Calculations on AuK3Cs2O2Te (P-4m2) (lattice parameters set to K3Rb2AuO2Te values) with r2SCAN+D3(BJ)-ATM (remark: doubtful) yield a hole effective mass (harmonic mean over directions) of 1.483 m_e.

Calculations on Al4SiGeS10 (P1) with HSE06 (remark: doubtful) yield a hole effective mass (harmonic mean over directions) of 1.079 m_e.

Calculations on R-Nb2O5 (C2/m) (+2% biaxial strain in the (010) plane) with r2SCAN yield a hole effective mass (harmonic mean over directions) of 1.985 m_e, an E(ε) − E(0) of 8.402 meV/atom and a mean in-plane stress (negative in compression) of 4.821 GPa.

Calculations on CuCN (P6mm) (lattice parameters set to AuCN values) with rev-vdW-DF2 yield a hole effective mass (harmonic mean over directions) of 2.648 m_e and a median optical transition energy of 4.543 eV.

Calculations on SbAsTe3 (P21/m) with optB88-vdW yield a hole effective mass (harmonic mean over directions) of 0.510 m_e.

With r2SCAN, we obtain for Ag3PSe4 (Pmn21) (+1.6% biaxial strain in the (100) plane, other dimensions held) a hole effective mass (harmonic mean over directions) of 1.004 m_e, an E(ε) − E(0) of 3.625 meV/atom and a mean in-plane stress (negative in compression) of 1.492 GPa.

Calculations on MoTa2O8 (Cmm2) (under an applied pressure of 10 GPa) with r2SCAN yield a hole effective mass (harmonic mean over directions) of 2.295 m_e.

Calculations on gamma-Li3PO4 with PBEsol (remark: doubtful) yield a hole effective mass (harmonic mean over directions) of 3.994 m_e.

In experiments on Si (phase not stated), the hole mass is 0.16 m_e (lowest hole mass). Calculations on hexagonal diamond Si with r2SCAN yield a hole effective mass (harmonic mean over directions) of 0.263 m_e.

With vdW-DF2, we obtain for Zn5S3Se2 (R3m) ([0001] axis strained by -2.25%, remaining dimensions unchanged) a hole effective mass (harmonic mean over directions) of 0.354 m_e, an E(ε) − E(0) of 4.236 meV/atom and a tension-positive uniaxial stress of -2.682 GPa.

With r2SCAN, we obtain for FeLiC2O6 (R-3) (remark: not the ground state; doubtful) a hole effective mass (harmonic mean over directions) of 2.514 m_e.

With r2SCAN, we obtain for AlAgBaF6 (P312) (under an applied pressure of 1.5 GPa) (remark: doubtful) a hole effective mass (harmonic mean over directions) of 8.553 m_e.